Calculated properties

compound & symmetry & case & functional & result \\
\hline
ordered Li$_3$Sb$_{0.5}$As$_{0.5}$ & No. 166 & (10$\bar{1}$0) surface plane, 5.2 Å film & DFT (PBEsol) & surface energy 0.92 J/m2 \\
ordered NiGe$_{0.5}$Si$_{0.5}$ & No. 4 & - & DFT-LDA & density of states within about 0.2 eV of the Fermi level 0.372 states/eV per atom \\
KGaF$_4$ (potassium tetrafluorogallate) & No. 119 & indium atom occupying a gallium lattice site (In$_{\mathrm{Ga}}$), 1 in 5 & DFT (PBEsol) & substitution energy 0.72 eV \\
ordered Sc$_{0.5}$In$_{0.5}$N & No. 156 & titanium atom occupying an indium lattice site (Ti$_{\mathrm{In}}$), 11.1% Ti & DFT (PBEsol) & calculated widest gap near the Fermi level 1.617 eV; calculated gap between filled and empty levels 0.000 eV \\